First-principles data

Q: What does DFT (r2SCAN) give for the (010) surface of Gd3GaO6 in Cmc21 (ending in 2 O over O and 3 Gd, from the bulk band edges)?
A: The ionisation energy is 6.04 eV.

Task: estimate the PBE0 result for F on O's site next to Hf on Y's site in cubic Y2O3 in Ia-3.
Answer: (0/2+) thermodynamic transition level above the valence band edge 5.03 eV, (-/0) thermodynamic transition level above the valence band edge 5.80 eV and (2-/-) thermodynamic transition level above the valence band edge 5.92 eV

Q: What does hybrid DFT (HSE06) give for the (011̄2) face of rhombohedral boron carbide (B-terminated, with 2 B beneath, from the bulk band edges)?
A: The ionisation energy is 5.91 eV.

Q: What does r2SCAN with HSE06 band edges give for a N self-interstitial in BaSiN₂ in Cmce?
A: The number of unpaired electrons per defect of charge +2 is 1, the number of unpaired electrons per defect of charge 0 is 1, the number of unpaired electrons per defect of charge -1 is 0.00 and the number of unpaired electrons per defect of charge -2 is 1.